Simulation summary

At the RPBE//rev-vdW-DF2 level, Rh(acac)(CO)$_{2}$* on Rh(211) with 4.5 Si per nm² preadsorbed (1.78 nm² cell, acac: acetylacetonate) (remark: the same calculation in rev-vdW-DF2 missed its lab check on clean surfaces; an adsorbed state may be short-lived) shows a change in adsorbate binding energy from the clean surface (positive = weakened, negative = strengthened) of 0.96 eV.
According to r²SCAN+rVV10, Ce-substituted HfO$_{2}$ (monoclinic, P21/c) with a Ce cation fraction of 12.5% (lattice-matched to the polar phase's (001) plane under 0% biaxial strain, own minimum-energy orientation, cation disorder from a single Hf$_{28}$Ce$_{4}$O$_{64}$ SQS) (remark: not checked against measurements) has a ΔE vs. polar Pca21 film of -6.8 meV per formula unit.
At the HSE06 level, a C atom occupying an O lattice site complexed with a Si atom occupying an Al lattice site in α-aluminum(III) oxide in R$\bar{3}$c, #167 (minimum-energy configuration at every charge state) (remark: the supercell may bias an open shell's anisotropy; not checked against measurements) shows a hydrostatic strain-induced shift in formation energy for charge state q = +1 at ΔV/V = -1.5%, with E$_{F}$ at the valence band maximum of 60 meV, a hydrostatic strain-induced shift in formation energy for charge state q = +1 at ΔV/V = +1.5%, with E$_{F}$ at the valence band maximum of -59 meV, a formation energy at -2% (001) biaxial strain relative to the unstrained crystal, charge state +1, Fermi level at the valence band maximum of 128 meV, a formation energy at +2% (001) biaxial strain relative to the unstrained crystal, charge state +1, Fermi level at the valence band maximum of 59 meV, a formation energy at -1% strain under [100] uniaxial stress relative to the unstrained crystal, charge state +1, energetically most favourable orientation, Fermi level at the valence band maximum of 5 meV and a formation energy at +1% strain under [100] uniaxial stress relative to the unstrained crystal, charge state +1, energetically most favourable orientation, Fermi level at the valence band maximum of -10 meV.
At the RPBE//rev-vdW-DF2 level, the reaction CH3CH2I* → CH3CHI* + H* on Ru(0001) precovered with 1.3 dmpd per nm² (1.59 nm² cell, dmpd: 2,4-dimethylpentadienyl) (remark: only an estimate, as no saddle converged; further bonds break past the saddle) shows a forward activation barrier from the adsorbed reactant of 1.18 eV and an E$_{a}$,rev (from separately adsorbed products) of 0.80 eV.
According to HSE06, a N atom occupying an O lattice site complexed with an Y atom occupying a Zr lattice site in ordered Hf$_{0.5}$Zr$_{0.5}$O$_{2}$ in Pc, #7 (ordered alloy, lowest-energy configuration for each charge state) (remark: the supercell may bias an open shell's anisotropy; not checked against measurements) has a (+2/+1) charge transition level above the VBM at -1.5% hydrostatic volume change of 1.838 eV, a (+2/+1) charge transition level above the VBM at +1.5% hydrostatic volume change of 1.857 eV, a defect level E(+2/+1) − E$_{v}$, (001) biaxial strain of -2% of 1.760 eV, a defect level E(+2/+1) − E$_{v}$, (001) biaxial strain of +2% of 1.973 eV, an ε(+2/+1) − E$_{VBM}$ under [100] uniaxial stress at -1% strain of 1.810 eV and an ε(+2/+1) − E$_{VBM}$ under [100] uniaxial stress at +1% strain of 1.879 eV.
At the binary-encounter-Bethe (BEB) theory on G0W0 levels//ωB97X-D3(BJ) level, gaseous GaH(NMe2)2 (name: bis(dimethylamido)hydridogallium) (remark: not checked against measurements) shows an electron-impact TICS at 8 eV of 0.00589 Å², an electron-impact TICS at 10 eV of 0.561 Å², an electron-impact TICS at 12 eV of 1.35 Å², an electron-impact TICS at 15 eV of 3.24 Å², an electron-impact TICS at 20 eV of 7.76 Å² and an electron-impact TICS at 30 eV of 14.3 Å².
According to ωB97X-D3(BJ), the bimolecular gas-phase exchange MoO$_{2}$Cl$_{2}$ + GeH$_{4}$ → MoH(O)$_{2}$Cl + GeH$_{3}$Cl has a d(Mo–H) of the new bond in the first product of 1.70 Å, a Mayer bond index for the Mo-H bond formed in the first product of 0.93, a Mo Hirshfeld charge (first product) of 0.86 e, a length of the newly formed Ge–Cl bond in the second product of 2.15 Å, a MBO of the newly formed Ge–Cl bond in product 2 of 1.01 and a net charge on Ge in the second product from Hirshfeld population analysis of 0.33 e.
According to r²SCAN, Li interstitial migration in molybdenum monophosphide (MoP) in P$\bar{6}$m2, #187 has a net Bader charge of the Li atom in the transition state of 0.78 e, a transition-state lithium magnetic moment of 0 Bohr magnetons, a V$_{rel}$ (saddle point) of 9.3 Å^3, a closest Li-Mo contact in the saddle-point configuration of 2.14 Å and a closest Li-P contact in the saddle-point configuration of 2.43 Å.
According to BEEF-vdW on rev-vdW-DF2 geometries, an ordered monolayer of the phosphonic acid C2H7O3P (R-PO(OH)2 → RPO3H* + ½ H2, R = ethyl) on bare Ni(111) (3.21 molecules per nm², 1 per cell) (remark: this kind of calculation missed its lab check; such changes were mostly too negative) has a change in work function after coating (Δφ) of -1.20 eV.
According to r²SCAN+rVV10//rev-vdW-DF2, the reaction HfHNF* → HfHF* + N* on Hf/N-terminated HfN(100) (remark: the same calculation in rev-vdW-DF2 missed its lab check) has a forward activation barrier from the adsorbed reactant of 3.18 eV.
At the LC-ωPBE-D3(BJ)/SMD//B3LYP-D4 level, the aqueous cleavage of the Si-N bond of Si(CH2SiH3)(OH)2-NHSiH3 (a cluster model of SiCN) by HF2⁻ with NH4⁺ (3 further explicit waters, etchant at 1 mol/L, its parts already together, associative path) (remark: this method missed its lab check; ωB97M-V's Si-N barriers are far below those from measured etch rates) shows an effective activation Gibbs energy at 25 °C (maximum rise above the lowest preceding minimum, reactants included) of 60.5 kJ/mol and a per-bond log10 TST rate (rate in s⁻¹) for 1 M preassociated etchant at T = 25 °C of 2.2.
According to PBEsol, one W adatom at the triangular-microfaceted B step of the Zr(0001) surface (remark: the adatom is metastable, as it's lower once it enters or rearranges the surface) has an energy change for attachment to the step from the lower terrace, relative to the terrace site of -1.542 eV.
At the PBEsol ΔSCF on r²SCAN+rVV10 geometries level, a surface Hf atom (bonded to 5 O and F, and to Cl of the adsorbate; 3.4 Å below the adsorbate-free surface's top heavy atom) beside intact adsorbed TaCl5 on HfO$_{2}$ (amorphous, 6.7 surface F per nm²) (θ = 0.84 nm⁻²) (remark: its lab check passed, but had no case like this; one small patch, and a learned potential made the glass; the surface is metastable, as it has a lower form; less sure for a transition metal in a compound) shows a XPS chemical shift of Hf 4f7/2 from the substrate component of 0.49 eV.
At the PBEsol (partly with r²SCAN force constants) + T-matrix and Boltzmann transport level, a Cl atom occupying a C lattice site in 4H-carborundum in P6$_{3}$mc, #186 (4H polytype, C(h) site, q = -1, no phonon-carrier scattering, defect concentration 1×10²⁰ cm⁻³) (remark: the same calculation in r2SCAN missed its lab check on dopants that give free carriers; the defect's scattering is probably a little low; from a small supercell, whose images affect the defect strongly) shows an avg. phonon-defect relaxation rate 1/τ$_{def}$ (f = 2 THz) of 0.30 ns⁻¹, an avg. phonon-defect relaxation rate 1/τ$_{def}$ (f = 3 THz) of 2.1 ns⁻¹, an avg. phonon-defect relaxation rate 1/τ$_{def}$ (f = 4 THz) of 12 ns⁻¹, an avg. phonon-defect relaxation rate 1/τ$_{def}$ (f = 6 THz) of 230 ns⁻¹, an avg. phonon-defect relaxation rate 1/τ$_{def}$ (f = 8 THz) of 170 ns⁻¹ and an avg. phonon-defect relaxation rate 1/τ$_{def}$ (f = 12 THz) of 120 ns⁻¹.
At the r²SCAN-D4/SMD//B3LYP-D4 level, the aqueous oxidation of the Ge-H bond of Ge(GeH3)3-H (a cluster model of germanium) by peracetic acid with HF (3 further explicit waters, etchant at 1 mol/L, its parts already together, one-step oxidation) (remark: this method missed its lab check; B3LYP-D4 and ωB97M-V disagree, so the saddle may be misplaced; ωB97M-V's barriers for Ge and SiGe are far above those from measured etch rates) shows an effective activation Gibbs energy at 25 °C (maximum rise above the lowest preceding minimum, reactants included) of 58.6 kJ/mol and a per-bond log10 TST rate (rate in s⁻¹) for 1 M preassociated etchant at T = 25 °C of 2.5.
According to PBEsol on rescaled r²SCAN geometries, one additional O atom incorporated in an amorphous Mo$_{36}$Si$_{18}$N$_{46}$ matrix (single cell, highest saddle along the lowest-barrier percolating path, neighbours Mo at 1.91, 1.98, 2.03, 2.04 Å, no ZPE) (remark: not checked against measurements; the glass itself settled at a saddle, which makes this unsure; a most stable site has a host atom moved to another place, and a lower one may have been missed; for H in metallic glasses such barriers are mostly above the measured ones; a learned potential made the glass) has a diffusion energy barrier of 3.24 eV.